When wurtzite GaN co-doped with Mg (8.33% of cation sites) and Ti (8.33% of cation sites) (fully relaxed, single Ga40Mg4Ti4N48 SQS) is calculated with HSE06 (remark: the same calculation in r2SCAN+rVV10 missed its lab check), the optical permittivity perpendicular to c is 5.25 and the optical permittivity along c is 5.45.

We ran LDA on wurtzite GaN co-doped with Be (8.33% of cation sites) and Sn (8.33% of cation sites) (fully relaxed, single Ga40Be4Sn4N48 SQS) (remark: the same calculation in r2SCAN+rVV10 missed its lab check) and found that its optical permittivity perpendicular to c is 5.89 and its optical permittivity along c is 6.16.

We ran r²SCAN+rVV10 on wurtzite AlN co-doped with Ga (8.33% of cation sites) and Y (8.33% of cation sites) (fully relaxed, single Al40Ga4Y4N48 SQS) (remark: this method missed its lab check) and found that its optical permittivity perpendicular to c is 4.58 and its optical permittivity along c is 4.71.

We ran PBEsol on wurtzite AlN co-doped with Mg (8.33% of cation sites) and Hf (8.33% of cation sites) ((0001) film, -2% biaxial strain, one Al40Mg4Hf4N48 SQS) (remark: the same calculation in r2SCAN+rVV10 missed its lab check) and found that its optical permittivity perpendicular to c is 4.86 and its optical permittivity along c is 5.18.

We ran PBEsol on S-doped wurtzite Zn0.67Mg0.33O (4.17% anion substitution) (fully relaxed, single Zn32Mg16O46S2 SQS) (remark: the same calculation in r2SCAN+rVV10 missed its lab check) and found that its optical permittivity perpendicular to c is 4.21 and its optical permittivity along c is 4.31.

When wurtzite Al0.67Sc0.33N with Ca on 4.17% of the cation sites and Ti on 4.17% of the cation sites (stress-free, one quasi-random Al28Sc16Ti2Ca2N48 cell) is calculated with HSE06 (remark: the same calculation in r2SCAN+rVV10 missed its lab check), the optical permittivity perpendicular to c is 4.90 and the optical permittivity along c is 5.15.

When wurtzite AlN doped with 16.7% Y on the cation sites ((0001) film, +3% biaxial strain, one Al40Y8N48 SQS) is calculated with LDA (remark: the same calculation in r2SCAN+rVV10 missed its lab check), the optical permittivity perpendicular to c is 5.12 and the optical permittivity along c is 5.28.

When wurtzite Al0.83Sc0.17N:O with 6.25% anion-site substitution and 2.08% of cation sites vacant for charge compensation (fully relaxed, single Al39Sc8N45O3 SQS) is calculated with LDA (remark: the same calculation in r2SCAN+rVV10 missed its lab check), the optical permittivity perpendicular to c is 4.78 and the optical permittivity along c is 5.07.

We ran r²SCAN on wurtzite AlN with Ca on 16.7% of the cation sites and Si on 16.7% of the cation sites ((0001) film at -2% biaxial strain, one quasi-random Al32Ca8Si8N48 cell) (remark: the same calculation in r2SCAN+rVV10 missed its lab check) and found that its optical permittivity perpendicular to c is 4.44 and its optical permittivity along c is 4.61.

We ran HSE06 on Si-substituted wurtzite Al0.75Sc0.25N (cation-site fraction 18.8%) with compensating cation vacancies (cation-site fraction 6.25%) (fully relaxed, single Al24Sc12Si9N48 SQS) (remark: the same calculation in r2SCAN+rVV10 missed its lab check) and found that its optical permittivity perpendicular to c is 4.64 and its optical permittivity along c is 4.83.

When Si-substituted wurtzite ZnO (cation-site fraction 2.08%) with compensating cation vacancies (cation-site fraction 2.08%) (fully relaxed, single Zn46SiO48 SQS) is calculated with r²SCAN+rVV10 (remark: this method missed its lab check), the optical permittivity perpendicular to c is 4.28 and the optical permittivity along c is 4.35.

We ran PBEsol on wurtzite AlN:In with 8.33% cation substitution and In columns running along the c axis (supercell of Al44In4N48, σij = 0 for all components) (remark: the same calculation in r2SCAN+rVV10 missed its lab check) and found that its optical permittivity perpendicular to c is 4.76 and its optical permittivity along c is 5.00.

We ran PBEsol on Si-substituted wurtzite AlN (cation-site fraction 6.25%) with compensating cation vacancies (cation-site fraction 2.08%) ((0001) film, 0% biaxial strain, one Al44Si3N48 SQS) (remark: the same calculation in r2SCAN+rVV10 missed its lab check) and found that its optical permittivity perpendicular to c is 4.56 and its optical permittivity along c is 4.78.

We ran PBEsol on wurtzite AlN with B on 16.7% of the cation sites ((0001) film at -2% biaxial strain, one quasi-random Al40B8N48 cell) (remark: the same calculation in r2SCAN+rVV10 missed its lab check) and found that its optical permittivity perpendicular to c is 4.63 and its optical permittivity along c is 4.94.

We ran r²SCAN+rVV10 on wurtzite GaN doped with 8.33% Y on the cation sites ((0001) film, 0% biaxial strain, one Ga44Y4N48 SQS) (remark: this method missed its lab check) and found that its optical permittivity perpendicular to c is 5.59 and its optical permittivity along c is 5.73.

We ran LDA on wurtzite AlN co-doped with Mg (16.7% of cation sites) and Si (16.7% of cation sites) (fully relaxed, single Al32Mg8Si8N48 SQS) (remark: the same calculation in r2SCAN+rVV10 missed its lab check) and found that its optical permittivity perpendicular to c is 4.51 and its optical permittivity along c is 4.73.